{"compound": "Ti3Ta2C4", "space_group": "C2/m", "system": "spin-orbit: if heavy", "method": "the bands' velocities (r2SCAN, with PBEsol's spin-orbit correction)", "ħω_p (r2SCAN, incl. any SOC correction) [eV]": 2.89}
{"compound": "BaPtSb", "space_group": "P-6m2", "method": "the bands' velocities (r2SCAN, with PBEsol's spin-orbit correction)", "ħω_p (r2SCAN, incl. any SOC correction) [eV]": 4.25}
{"compound": "Cs3Au7", "space_group": "Cmmm", "method": "the bands' velocities (r2SCAN, with PBEsol's spin-orbit correction)", "ħω_p (r2SCAN, incl. any SOC correction) [eV]": 2.67}
{"compound": "Sc5Bi4Se", "space_group": "I4/mmm", "method": "the bands' velocities (r2SCAN, with PBEsol's spin-orbit correction)", "ħω_p (r2SCAN, incl. any SOC correction) [eV]": 2.46}
{"compound": "MgPd2Sn2", "space_group": "P-3m1", "system": "spin-orbit: if heavy", "method": "the bands' velocities (r2SCAN, with PBEsol's spin-orbit correction)", "ħω_p (r2SCAN, incl. any SOC correction) [eV]": 4.76}
{"compound": "HgSb2", "space_group": "P-3m1", "method": "the bands' velocities (r2SCAN, with PBEsol's spin-orbit correction)", "ħω_p (r2SCAN, incl. any SOC correction) [eV]": 4.80}
{"compound": "Ta4AlC3 MAX phase", "method": "the bands' velocities (r2SCAN, with PBEsol's spin-orbit correction)", "ħω_p (r2SCAN, incl. any SOC correction) [eV]": 3.26}
{"compound": "HfCu4Be", "space_group": "R3m", "method": "the bands' velocities (r2SCAN, with PBEsol's spin-orbit correction)", "ħω_p (r2SCAN, incl. any SOC correction) [eV]": 1.83}